Calculated properties

Compound, Space group, Functional, Result
Ba3InP3, "Cmce, No. 64", r2SCAN+rVV10, electric field gradient Vzz at In 4.46 ×10²¹ V/m²; quadrupole asymmetry parameter for indium 0.93; size of the In NMR quadrupolar coupling CQ 83.2 MHz; highest In NQR frequency 12.8 MHz
LaCuAl3, "I-4m2, No. 119", r²SCAN, La 5d partial density of states at the Fermi level per eV per La atom 0.56; La 4f partial density of states at the Fermi level per eV per La atom 0.054; Cu 3d partial density of states at the Fermi level per eV per Cu atom 0.076; Al 3p partial density of states at the Fermi level per eV per Al atom 0.20